Calculated properties

monoclinic CrMoAsP3 (Cm) | rMS-RPBEl (remark: doubtful: it includes the strain energy of another functional's geometry) | energy of mixing from MoCrAs4 and MoCrP4 in the Cm structure 37.96 meV/atom
MoCrAs3P (Cm) | LDA (remark: doubtful: it includes the strain energy of another functional's geometry) | energy of mixing from MoCrAs4 and MoCrP4 in the Cm structure -4.463 meV/atom